Simulation summary

TiO2 in the rutile structure with Ge occupying 1 of the Ti sites in 8 formula units, (110) film clamped to the lattice of RuO2, space group Cm, the ideal rutile cell's axes a ≤ b, single domain at 0 K and fixed strain | DFT (LDA) (remark: the same calculation in r2SCAN+rVV10 missed its lab check; a very soft mode makes the permittivity uncertain normal to the film; for one orientation of the dopants; the cell is polar, so this may be a frozen ferroelectric's response; undoped rutile TiO2 comes out much too soft) | orientationally averaged static dielectric constant 266 | out-of-plane static dielectric constant 197 | static dielectric constant along a 211 | zero-frequency dielectric constant for E ∥ b 211 | static dielectric tensor component ε_cc 374
(111)-stacked superlattice of MgO and CaO, both in the sodium chloride structure, 1 and 1 cation planes in turn, stress-free, space group R-3m, pseudocubic axes a ≤ b ≤ c, single domain at 0 K and fixed strain | DFT (PBEsol) (remark: not checked against measurements; r2SCAN+rVV10 misses the rise in permittivity seen in real (Be,Mg)O films) | orientationally averaged static dielectric constant 13.5 | out-of-plane static dielectric constant 13.5 | static dielectric constant along a 13.5 | zero-frequency dielectric constant for E ∥ b 13.5 | static dielectric tensor component ε_cc 13.5